Computed values

Compound, Space group, Method, Remark, Result
tungsten iron beryllium silicide (WFe4Be2Si), #140, r2SCAN, -, largest site-resolved magnetic moment 2.55 μ_B; saturation magnetization 1.21 T; magnitude of the spin polarization at the Fermi level 19 %; energy of the lowest non-ferromagnetic order relative to the ferromagnetic state 23.5 meV per magnetic atom
manganese vanadium fluoride (MnVF7), #12, r2SCAN+U, the magnetic order is undecided, largest site-resolved magnetic moment 3.29 μ_B; saturation magnetization 0.28 T; energy of the lowest non-ferromagnetic order relative to the ferromagnetic state 0.0 meV per magnetic atom
intermetallic Co6Ir, #139, r2SCAN, -, largest site-resolved magnetic moment 2.10 μ_B; saturation magnetization 1.75 T; magnitude of the spin polarization at the Fermi level 59 %; energy of the lowest non-ferromagnetic order relative to the ferromagnetic state 52 meV per magnetic atom
BaZrNbSe5, P1, r2SCAN, -, largest site-resolved magnetic moment 0.78 μ_B; saturation magnetization 0.00 T; magnitude of the spin polarization at the Fermi level 0.00 %; energy of the lowest non-ferromagnetic order relative to the ferromagnetic state -7 meV per magnetic atom
Sc4FePd3Sb4, P-43m, r2SCAN+rVV10, -, largest site-resolved magnetic moment 2.07 μ_B; saturation magnetization 0.08 T; magnitude of the spin polarization at the Fermi level 26 %; energy of the lowest non-ferromagnetic order relative to the ferromagnetic state 27 meV per magnetic atom
Fe2SBr2, Ibam, r2SCAN+rVV10, -, largest site-resolved magnetic moment 3.42 μ_B; saturation magnetization 0.00 T
lanthanum cobalt aluminum oxide (LaCo2AlO5), #1, r2SCAN+U, -, largest site-resolved magnetic moment 2.60 μ_B; saturation magnetization 0.09 T; energy of the lowest non-ferromagnetic order relative to the ferromagnetic state -45 meV per magnetic atom
scandium gallium oxide (Sc2GaO4), #71, r2SCAN, -, largest site-resolved magnetic moment 0.11 μ_B; saturation magnetization 0.00 T; energy of the lowest non-ferromagnetic order relative to the ferromagnetic state -5 meV per magnetic atom
intermetallic VAu, #129, r2SCAN, -, largest site-resolved magnetic moment 1.73 μ_B; saturation magnetization 0.00 T; magnitude of the spin polarization at the Fermi level 0.00 %
magnesium cobalt rhodium boride (Mg2CoRh5B2), #127, r2SCAN, -, largest site-resolved magnetic moment 2.32 μ_B; saturation magnetization 0.30 T; magnitude of the spin polarization at the Fermi level 26 %; energy of the lowest non-ferromagnetic order relative to the ferromagnetic state 7 meV per magnetic atom
chromium niobium oxide (CrNb6O4), #107, r2SCAN, -, largest site-resolved magnetic moment 1.84 μ_B; saturation magnetization 0.00 T; magnitude of the spin polarization at the Fermi level 0.00 %; energy of the lowest non-ferromagnetic order relative to the ferromagnetic state -83 meV per magnetic atom
cobalt silicide (Co3Si), #140, r2SCAN, the magnetic order is undecided, largest site-resolved magnetic moment 1.56 μ_B; saturation magnetization 0.26 T; magnitude of the spin polarization at the Fermi level 46 %; energy of the lowest non-ferromagnetic order relative to the ferromagnetic state -4 meV per magnetic atom
YZr2Te3, Pmm2, r2SCAN+rVV10, the magnetic order is undecided, largest site-resolved magnetic moment 0.21 μ_B; saturation magnetization 0.00 T; magnitude of the spin polarization at the Fermi level 24 %; energy of the lowest non-ferromagnetic order relative to the ferromagnetic state -1 meV per magnetic atom
yttrium copper oxide (YCu2O4), #15, HSE06, -, largest site-resolved magnetic moment 0.71 μ_B; saturation magnetization 0.00 T; energy of the lowest non-ferromagnetic order relative to the ferromagnetic state -2 meV per magnetic atom
BaLa3O3, C2, r2SCAN, -, largest site-resolved magnetic moment 0.31 μ_B; saturation magnetization 0.00 T; magnitude of the spin polarization at the Fermi level 4 %; energy of the lowest non-ferromagnetic order relative to the ferromagnetic state -6 meV per magnetic atom
RuO3 (ruthenium trioxide), #2, r2SCAN+rVV10, the magnetic order is undecided, largest site-resolved magnetic moment 0.81 μ_B; saturation magnetization 0.00 T; energy of the lowest non-ferromagnetic order relative to the ferromagnetic state 0.0 meV per magnetic atom
cesium titanium fluoride (CsTiF3), #63, r2SCAN, -, largest site-resolved magnetic moment 1.16 μ_B; saturation magnetization 0.00 T; energy of the lowest non-ferromagnetic order relative to the ferromagnetic state -180.7 meV per magnetic atom
Fe4S3, Pmma, r2SCAN+rVV10, -, largest site-resolved magnetic moment 2.99 μ_B; saturation magnetization 0.00 T; magnitude of the spin polarization at the Fermi level 0.00 %
iron titanium oxide (Fe3Ti2O8), #36, r2SCAN+U, the magnetic order is undecided, largest site-resolved magnetic moment 3.83 μ_B; saturation magnetization 0.00 T; energy of the lowest non-ferromagnetic order relative to the ferromagnetic state -19 meV per magnetic atom
intermetallic Fe3CuAl6, #123, r2SCAN, -, largest site-resolved magnetic moment 0.99 μ_B; saturation magnetization 0.00 T; magnitude of the spin polarization at the Fermi level 0.00 %; energy of the lowest non-ferromagnetic order relative to the ferromagnetic state -24 meV per magnetic atom
copper iron fluoride (Cu2FeF6), #15, HSE06, -, largest site-resolved magnetic moment 4.10 μ_B; saturation magnetization 0.00 T; energy of the lowest non-ferromagnetic order relative to the ferromagnetic state -58 meV per magnetic atom
intermetallic CoIn, #191, r2SCAN, -, largest site-resolved magnetic moment 1.72 μ_B; saturation magnetization 0.52 T; magnitude of the spin polarization at the Fermi level 54 %; energy of the lowest non-ferromagnetic order relative to the ferromagnetic state 8 meV per magnetic atom
aluminum titanium sulfide (Al2TiS4), #62, r2SCAN+rVV10, -, largest site-resolved magnetic moment 1.20 μ_B; saturation magnetization 0.00 T; energy of the lowest non-ferromagnetic order relative to the ferromagnetic state -62 meV per magnetic atom
Ce2MnN3, Immm, r2SCAN, -, largest site-resolved magnetic moment 2.58 μ_B; saturation magnetization 0.00 T; magnitude of the spin polarization at the Fermi level 0.00 %; energy of the lowest non-ferromagnetic order relative to the ferromagnetic state -124 meV per magnetic atom